Formula  Symmetry  Case  Theory  Remark  Principal ¹⁴N hyperfine value (smallest in size) [MHz]  Principal ¹⁴N hyperfine value (middle in size) [MHz]  Principal ¹⁴N hyperfine value (largest in size) [MHz]  Core-polarization part of the isotropic ¹⁴N hyperfine coupling [MHz]
wurtzite gallium mononitride  -  N self-interstitial, charge +1, spin 1, about Cs symmetry, nucleus: N with 1 N at 1.26 Å and 2 Ga at 1.96 Å, part of the defect and with the most spin, mean of 2 alike  HSE06 hybrid DFT  -  9.29  -10.7  37.8  -22.1
disilicon dinitride oxide  Cmc21, orthorhombic  C-on-N substitution, charge 0, spin 1/2, about C1 symmetry, nucleus: N with 3 Si at 1.72 to 1.73 Å, 2.82 Å from the atom with the most spin  HSE06 hybrid DFT  -  5.52  5.57  10.4  -1.38
β-trisilicon tetranitride  -  C-B pair (C_Si–B_Si), charge 0, spin 1/2, about C1 symmetry, nucleus: N with 3 Si at 1.73 Å, 2.8 Å from the atom with the most spin  HSE06 hybrid DFT  -  0.20  0.23  3.54  -0.89
wurtzite AlN  P63mc  P on Al's site, charge -1, spin 1/2, about Cs symmetry, nucleus: N with 3 Al at 1.82 to 1.83 Å, 2.52 Å from the atom with the most spin  HSE06 hybrid DFT  this charge is never the stable one  42.3  42.4  66.0  -7.21
quartz (silicon(IV) oxide)  P3221, trigonal  N-Ga pair (N_O–Ga_Si), charge -1, spin 1/2, about C1 symmetry, nucleus: N with 1 Si at 1.69 Å and 1 Ga at 1.87 Å, part of the defect and with the most spin  HSE06 hybrid DFT  -  -16.6  -17.6  103  -39.5
4H-SiC  P63mc  N on C's site next to O on C's site, 4H polytype, charge 0, spin 1/2, on the hexagonal site of C and the quasi-cubic site of C, about Cs symmetry, nucleus: N with 3 Si at 1.78 to 1.79 Å, part of the defect, 2.73 Å from the atom with the most spin  HSE06 hybrid DFT  this charge is never the stable one  32.0  32.0  40.3  -2.10
h-boron nitride  -  vacancy on the N sublattice, at the measured lattice, charge 0, spin 1/2, about Cs symmetry, nucleus: N with 3 B at 1.44 to 1.45 Å, 3.94 Å from the atom with the most spin, mean of 2 alike  HSE06 hybrid DFT  -  0.49  0.52  1.26  -0.16